Calculated properties

At the PBE0@PBE level, GeBi2Sb2Te7 (P3m1) (remark: doubtful: the step to a band edge, which was taken from another method's bands, may not hold here) shows a theoretical smallest direct gap of 0.888 eV.
According to HSE03, BeSO₄ (F4̄3m, No. 216) has a theoretical smallest direct gap of 7.624 eV.
According to HSE06@PBE, Ag₆STeBr₂ (C2, No. 5) (fixed Ag₆STeI₂ cell) has a theoretical smallest direct gap of 1.296 eV.
At the HSE06 level, InAlAsSb (P-4m2) shows a theoretical smallest direct gap of 0.806 eV.